Relaxed structures from a DFT study of CoCp2 adsorbed on aminated monoclinic HfO2(001), with 3.8 bridging NH2 and 3.8 bridging OH per nm²

They can include metastable forms and reference structures, such as a clean host or a free molecule. Learned potentials proposed many of the starting structures, and made any amorphous part.

A slab (C10CoH34Hf32N8O64, net moment 1 μB), relaxed in r2SCAN+rVV10 with the first 40 atoms held:
149
Lattice="10.179 0 0 0 10.3684 0 0 0 33" pbc="T T F"
H 4.284 1.05 5.001
H 9.373 1.047 5
H 4.287 6.232 5
H 9.374 6.232 5.001
H 3.098 2.048 5.49
H 8.188 2.046 5.488
H 3.101 7.231 5.486
H 8.187 7.23 5.488
N 3.767 1.36 5.815
N 8.857 1.359 5.814
N 3.769 6.543 5.813
N 8.856 6.543 5.814
O 4.429 3.962 6.258
O 9.518 3.962 6.258
O 4.428 9.146 6.258
O 9.518 9.146 6.258
H 0.518 0.019 6.366
H 5.608 0.019 6.365
H 0.519 5.203 6.365
H 5.607 5.203 6.369
O 1.145 0.739 6.639
O 6.234 0.739 6.64
O 1.146 5.925 6.638
O 6.234 5.923 6.642
Hf 2.993 4.974 7.156
Hf 8.082 4.974 7.157
Hf 2.992 10.159 7.157
Hf 8.082 10.158 7.157
Hf 5.071 2.413 7.383
Hf 10.161 2.412 7.382
Hf 5.071 7.597 7.383
Hf 10.16 7.596 7.383
O 1.775 3.385 7.637
O 6.864 3.384 7.637
O 1.775 8.568 7.637
O 6.864 8.569 7.637
O 3.574 1.24 8.471
O 8.664 1.239 8.471
O 3.574 6.424 8.47
O 8.663 6.423 8.471
O 4.039 3.898 8.774
O 9.128 3.897 8.774
O 4.039 9.082 8.774
O 9.127 9.081 8.776
O 0.782 1.69 9.328
O 5.873 1.689 9.328
O 0.782 6.874 9.328
O 5.871 6.875 9.328
Hf 2.464 2.776 9.656
Hf 7.553 2.776 9.657
Hf 2.464 7.96 9.656
Hf 7.552 7.961 9.658
Hf 4.699 0.222 10.111
Hf 9.787 0.224 10.111
Hf 4.697 5.408 10.109
Hf 9.786 5.407 10.11
O 1.32 4.3 10.368
O 6.409 4.299 10.369
O 1.321 9.486 10.366
O 6.41 9.483 10.374
O 3.129 1.333 11.046
O 8.217 1.334 11.049
O 3.127 6.518 11.045
O 8.217 6.519 11.047
O 3.624 3.84 11.33
O 8.713 3.84 11.332
O 3.626 9.024 11.33
O 8.714 9.026 11.336
O 0.34 0.87 12.014
O 5.432 0.871 12.015
O 0.337 6.052 12.014
O 5.431 6.056 12.013
Hf 2.056 4.951 12.266
Hf 7.146 4.95 12.268
Hf 2.055 10.132 12.267
Hf 7.149 10.136 12.276
Hf 4.287 2.401 12.72
Hf 9.376 2.401 12.723
Hf 4.29 7.588 12.721
Hf 9.375 7.587 12.722
O 0.893 3.467 13.032
O 5.979 3.471 13.034
O 0.897 8.642 13.023
O 5.983 8.655 13.04
O 2.707 1.278 13.609
O 7.802 1.28 13.619
O 2.712 6.462 13.609
O 7.795 6.464 13.612
O 3.187 3.942 13.9
O 8.275 3.941 13.901
O 3.188 9.123 13.898
O 8.282 9.13 13.914
O 4.957 1.819 14.75
O 10.051 6.998 14.749
O 10.053 1.821 14.754
O 4.959 7.004 14.757
Hf 1.684 2.759 14.979
Hf 6.763 2.762 14.986
Hf 1.68 7.936 14.977
Hf 6.767 7.948 14.993
Hf 3.75 0.21 15.225
Hf 3.75 5.399 15.227
Hf 8.836 5.4 15.223
Hf 8.839 0.219 15.252
O 0.52 4.452 15.69
O 5.609 4.455 15.695
O 0.53 9.624 15.659
O 5.607 9.637 15.698
H 1.147 5.175 15.966
H 6.231 5.178 15.979
H 1.138 10.331 15.993
H 6.23 10.36 15.986
O 2.326 1.232 16.137
O 7.373 1.226 16.137
O 2.306 6.401 16.136
O 7.399 6.41 16.138
N 2.98 3.823 16.559
N 8.056 3.837 16.564
N 2.975 9.003 16.557
N 8.064 9.004 16.565
H 3.641 3.125 16.88
H 8.725 3.176 16.939
H 3.64 8.31 16.881
H 8.741 8.324 16.89
H 10.089 1.708 17.187
H 2.445 4.114 17.368
H 7.518 4.172 17.355
H 2.431 9.282 17.366
H 7.561 9.32 17.387
C 10.001 1.289 18.179
H 0.364 4.868 18.277
H 1.957 0.943 18.688
H 7.84 1.49 18.657
C 0.924 0.927 19.003
C 8.836 1.232 18.984
C 0.293 4.544 19.304
H 8.284 4.626 19.715
H 2.392 3.97 19.816
Co 10.163 2.524 19.895
C 1.354 4.042 20.109
C 9.282 4.387 20.053
C 0.418 0.494 20.274
C 9.203 0.696 20.268
H 1.01 0.138 21.103
H 8.527 0.514 21.09
C 0.837 3.714 21.409
C 9.624 3.908 21.369
H 1.408 3.326 22.237
H 8.926 3.708 22.166
